First-principles data

In1 S1 Se1 (#14) was studied in PET-OMat-S (machine-learned potential), where its Voigt–Reuss–Hill shear modulus equals 14.50 GPa, its Hill-averaged Young's modulus equals 36.48 GPa, its polycrystalline Poisson's ratio ν (Hill average) equals 0.258, its polycrystalline longitudinal sound velocity equals 3.122 km/s, its speed of sound (shear waves, polycrystal) equals 1.783 km/s and its Debye temperature from elastic constants equals 195.7 K.